Computed values

With r²SCAN, we obtain for tetragonal NbMoCN (No. 123) a mass per unit volume of 8.417 g/cm³, an average distance from each atom to its closest neighbor of 2.184 Å, a cell parameter a of 3.089 Å, a cell length c of 4.442 Å and a ⟨d⟩ from the Mo site to its 6 NNs of 2.197 Å.
With r²SCAN, we obtain for hexagonal Rh9Mo (No. 187) a mass per unit volume of 12.19 g/cm³, an average distance from each atom to its closest neighbor of 2.670 Å, a cell parameter a of 2.717 Å, a cell length c of 21.78 Å and a ⟨d⟩ from the Rh site to its 12 NNs of 2.702 Å.
With PBEsol, we obtain for Mo6PtAl (Pm-3) (-2% uniaxial strain along [001]) a mass per unit volume of 11.09 g/cm³, an average distance from each atom to its closest neighbor of 2.497 Å, a shortest Mo–neighbor distance in the first coordination shell of 2.378 Å, a longest Mo–X distance (X = first-shell neighbor) of 3.030 Å and an average lateral strain of 0.454 %.
With rev-vdW-DF2, we obtain for tetragonal MgSnS2 (No. 99) a mass per unit volume of 3.519 g/cm³, an average distance from each atom to its closest neighbor of 2.552 Å, a cell parameter a of 4.908 Å, a cell length c of 4.058 Å and a ⟨d⟩ from the S site to its 4 NNs of 2.634 Å.
With PBE, we obtain for Hf3Co2Si3 (Cmcm) a mass per unit volume of 10.08 g/cm³, an average distance from each atom to its closest neighbor of 2.448 Å, a cell parameter a of 3.824 Å, a b-axis lattice constant of 9.943 Å, a cell length c of 12.79 Å and a ⟨d⟩ from the Co site to its 4 NNs of 2.318 Å.
Calculations on RuNbO4 (Cmmm) with PBEsol yield a mass per unit volume of 6.471 g/cm³, an average distance from each atom to its closest neighbor of 1.996 Å, a cell parameter a of 6.491 Å, a b-axis lattice constant of 6.594 Å, a cell length c of 3.093 Å and a ⟨d⟩ from the Ru site to its 6 NNs of 1.996 Å.
Calculations on tetragonal HfZrGeTiO8 (No. 82) with PBE yield a mass per unit volume of 6.660 g/cm³, an average distance from each atom to its closest neighbor of 1.882 Å, a cell parameter a of 4.945 Å, a cell length c of 10.57 Å and a ⟨d⟩ from the Ti site to its 4 NNs of 1.866 Å.
Calculations on cubic Laves phase Ir2La (+1.2% [110] uniaxial strain) with PBE yield a mass per unit volume of 14.95 g/cm³, an average distance from each atom to its closest neighbor of 2.884 Å, a shortest Ir–neighbor distance in the first coordination shell of 2.731 Å, a longest Ir–X distance (X = first-shell neighbor) of 2.768 Å and an average lateral strain of -0.377 %.
With LDA, we obtain for cubic FeBa2I6 (No. 225) a mass per unit volume of 6.219 g/cm³, an average distance from each atom to its closest neighbor of 2.810 Å, a cell parameter a of 10.53 Å and a ⟨d⟩ from the Ba site to its 12 NNs of 3.722 Å.
Calculations on cubic CoW15 (No. 221) with PBEsol yield a mass per unit volume of 18.93 g/cm³, an average distance from each atom to its closest neighbor of 2.712 Å, a cell parameter a of 6.275 Å and a ⟨d⟩ from the W site to its 8 NNs of 2.718 Å.
With rVV10, we obtain for trigonal Ge2SbInSe5 (No. 156) a mass per unit volume of 5.584 g/cm³, an average distance from each atom to its closest neighbor of 2.815 Å, a cell parameter a of 4.075 Å, a cell length c of 16.06 Å and a mean first-shell distance ⟨R⟩ for the Se site of 2.888 Å.
Calculations on cubic AuYRb2Cl6 (No. 225) with PBE yield a mass per unit volume of 3.572 g/cm³, an average distance from each atom to its closest neighbor of 2.878 Å, a cell parameter a of 10.76 Å and a ⟨d⟩ from the Rb site to its 12 NNs of 3.804 Å.